First-principles data

r²SCAN predicts that orthorhombic In₅As₃SO₂ in Pmm2 (-0.8% uniaxial strain along [100]) has a first-shell As bond distance (max.) of 2.660 Å and an average strain perpendicular to the loading direction of 0.248 %.
r²SCAN predicts that monoclinic CsC₂O₂ in C2/m has a low-frequency dielectric constant of 6.
r2SCAN+SOC gives trigonal CaWF₆ in P312 a V/N of 15 A^3/atom.
OFR2 gives cubic BaMoO₃ a DOS near EF (about ±0.2 eV) of 0.378 states/eV per atom.
OFR2 gives tetragonal Ti₃ReNi₂ in P4/mmm an enthalpy of formation of -0.4 eV/atom.
GGA-PBEsol predicts that tetragonal WTiGeSi₃ in P4/mmm has a lowest optical phonon frequency at Γ (imaginary shown as negative) of 81.12 cm^-1, a 300 K lattice-scattering resistivity in the basal plane of 17.14 μΩ·cm, a c-axis electron-phonon resistivity at 300 K of 26.91 μΩ·cm, an electron-phonon mass enhancement parameter λ of 0.346 and a 300 K electron mean free path of 9.209 nm.
N12 predicts that Na2MgSiSe4 in I-42m (on the lattice of Na2CdSiSe4) has a lowest optical phonon frequency at Γ (imaginary shown as negative) of 64.37 cm^-1, a one-third of the trace of the high-frequency dielectric tensor of 5.412, a static refractive index n(0) averaged over directions of 2.326 and a double refraction (ne − no) of 0.149.
r2SCAN+D3(BJ)-ATM predicts that orthorhombic palladium tetrafluoride in Fdd2 (+0.8% biaxial strain in the (001) plane) has a lowest optical phonon frequency at Γ (imaginary shown as negative) of 68.88 cm^-1, a one-third of the trace of the high-frequency dielectric tensor of 4.126 and a static refractive index n(0) averaged over directions of 2.031.
HSE06+D3(BJ) gives triclinic W₂SeSTe₂ in P1 a hole effective mass mh* harmonically averaged over directions of 0.979 mₑ, a shear modulus (VRH average) of 45.91 GPa, a polycrystalline Young's modulus (Hill) of 110.8 GPa, a highest phonon frequency at q = 0 for the cell used in the calculation of 397.0 cm^-1, a mixing enthalpy with respect to Pm WSeTe and Pm WSTe of 3.790 meV atom⁻¹ and a Poisson's ratio (Voigt–Reuss–Hill average) of 0.207.
GGA-PBEsol predicts that rhombohedral Na₂SrPbCl₆ in R3 has a shear modulus (VRH average) of 7.93 GPa, a polycrystalline Young's modulus (Hill) of 21.25 GPa, an elastic stiffness constant C11 of 33.82 GPa, an elastic stiffness constant C12 of 19.57 GPa and an elastic stiffness constant C13 of 17.08 GPa.
HSE gives cubic V₆PtZn in Pm3̄ a calculated bandgap energy of 0.0 eV.
GGA-PBEsol gives orthorhombic Ta₃WCo₂ in Fmm2 (remark: without LO-TO splitting) a highest phonon wavenumber at q = 0 (without LO–TO splitting) of 354 cm^-1.